Computed values

Na2Mn5O10 (space group C2/m)
functional: r²SCAN+U
calculated direct band gap: 1.46 eV

AuNa₃O₂ (space group Ibam, no. 72)
functional: r2SCAN
calculated direct band gap: 1.90 eV

Ga₂Os (space group Fddd, no. 70)
functional: r2SCAN
calculated direct band gap: 1.06 eV

BiNa₅S₄ (space group Immm, no. 71)
functional: HSE06
calculated direct band gap: 2.49 eV

NbTbO₄ (space group P2/c, no. 13)
functional: HSE06
remark: 4f levels left out
calculated direct band gap: 5.28 eV

ZrAl₃ZnN₅ (space group R3m, no. 160)
functional: HSE06
calculated direct band gap: 3.86 eV

KNbCl6 (space group F-43m)
functional: HSE06
calculated direct band gap: 3.16 eV

Mo₃Fe₂Cs₁₂O₁₈ (space group Cm, no. 8)
functional: r²SCAN+U
calculated direct band gap: 1.93 eV